Cu2MgSiS2Se2 (space group Fmm2, No. 42), Sb replacing Si, sublattice concentration 1/4 by HSE06 (remark: doubtful: it includes the strain energy of another functional's geometry) -> substitution energy 2.49 eV
cotunnite-type CaH2, neutral Ca-site vacancy, supercell of 24 atoms by WC -> computed widest gap near the Fermi level 2.292 eV, computed gap between filled and empty levels 2.292 eV
Sc4GaC2Bi (space group P-6m2) by rVV10 -> density of states within about 0.4 eV of the Fermi level 0.418 states/eV per atom
Al3AgTi2 (space group R-3m, No. 166), neutral Ag-site vacancy, supercell of 24 atoms by PBEsol (remark: doubtful) -> net spin moment of the cell 6.226 μB, largest spin moment on one atom 0.776 μB